Simulation summary

According to r2SCAN meta-GGA, Cu3Au-type Au$_3$Li has an interband ε$_2$ at 3 eV of 9.3 and an interband ε$_2$ at 5 eV of 4.7.
According to r2SCAN meta-GGA, Ni$_5$Zn (#59) has a ρλ product along the least favorable axis of 10.9 ×10⁻¹⁶ Ω m² and a spin polarisation of the current of 59 %.
At the r2SCAN meta-GGA level, Rb$_3$BO$_3$ (rubidium orthoborate) (#14) shows an energy separation ΔE to the next valence band of 0.00 eV.
At the HSE06 hybrid DFT level, CuF$_5$K (#71) shows a computed E$_g$ of 2.62 eV.
At the r2SCAN+rVV10 level, C$_{12}$H$_{10}$HgSe$_2$ (#14) shows an average electron effective mass of 2.50 m₀.
At the r2SCAN shifted to the HSE06 gap level, ordered Cs$_{1.5}$K$_{0.5}$TeO$_4$ (#164) shows a direct absorption edge (α = 1 μm⁻¹) of 5.28 eV, a computed energy difference ΔE (absorption onset minus band gap) of 0.37 eV, a direct absorption edge (α = 10 μm⁻¹) of 5.60 eV, an α at 589 nm (direct transitions only) of 0.00 per μm and a η$_{max}$ of an ideal 0.5 μm thick solar cell (direct transitions only) of 0.0 %.
At the r2SCAN+rVV10 level, As$_4$Ga$_4$HgSe (#160) shows a B/G ratio of 1.83, a longitudinal wave velocity of 4.48 km/s, a shear-wave speed c$_s$ of 2.52 km/s, a Debye sound velocity v$_D$ of 2.80 km/s, a Debye temperature of 291 K and a κ$_L$,min of 0.64 W/(m·K).
At the r2SCAN+rVV10 level, C$_{28}$H$_{22}$Cl$_2$N$_2$ (#2) shows an energy separation ΔE to the next valence band of 0.95 eV.
At the r2SCAN meta-GGA level, In$_5$Pt$_3$Sc$_2$ (#36) shows a Sc-3d N(E$_F$) per eV per Sc atom of 0.93, a Pt-5d N(E$_F$) per eV per Pt atom of 0.23, an In-5s N(E$_F$) per eV per In atom of 0.056 and an In-5p N(E$_F$) per eV per In atom of 0.40.
At the HSE06 hybrid DFT level, Bi$_2$MgO$_6$Pt (#14) shows a computed E$_g$ of 2.73 eV.
According to r2SCAN meta-GGA, TlVO$_2$(SO$_4$)·3H$_2$O (#4) has an elastic constant C$_{11}$ of 143 GPa, an elastic constant C$_{12}$ of 15.7 GPa, an elastic constant C$_{13}$ of 27.0 GPa, an elastic constant C$_{22}$ of 44.8 GPa, an elastic constant C$_{23}$ of 20.7 GPa and an elastic constant C$_{33}$ of 50.7 GPa.
At the r2SCAN meta-GGA level, Mo$_2$Ni$_6$P$_3$ (#59) shows an average interband ε₂ between 800 and 2500 nm of 48.